{"compound": "Ge(110), with one H on each top Ge atom", "system": "etch step (*Ge)(*GeH)GeI2 + I(g) → (*GeH)GeI3 + *Ge• (I• breaking the Ge-Ge back bond; once the site has reacted with 1 HI), 1.36 nm² cell", "method": "r2SCAN+rVV10", "length of the new Ge-I bond in the product [Å]": 2.56}